* trigonal Ag3AuPt2 (space group P-3m1, no. 164), (0001) surface, 7.1 Å film: vdW-DF-cx workfunction 4.92 eV
* hexagonal GaHf2C (space group P6_3/mmc, no. 194), (11-20) surface, 4.9 Å film: HSE06 workfunction 3.52 eV